{"formula": "wurtzite beryllium telluride", "case": "Hᵢ", "xc": "the study of a defect in DD-RSH-CAM (with r²SCAN+rVV10's lattice and size correction)", "defect's donor level by DD-RSH-CAM, below the conduction-band bottom [eV]": 2.33, "defect's acceptor level by DD-RSH-CAM, above the valence-band top [eV]": 0.79, "defect's deepest level by DD-RSH-CAM, from the nearer band edge [eV]": 0.79, "formation energy of interstitial H⁺ at the valence-band top, from H2 gas, by DD-RSH-CAM [eV]": 1.65}